Simulation summary

- monoclinic HfO$_2$ (space group P2$_1$/c, No. 14), complex formed by a Sn dopant on a Hf site and N in an interstitial position, charge +3, C1 symmetry: r2SCAN meta-GGA (remark: the structure may be metastable in r2SCAN) ⟨d(N–O)⟩ (defect N, 3 neighbors, 96-site cell, 1 k-point) 1.416 Å, net spin magnetic moment 0 μ_B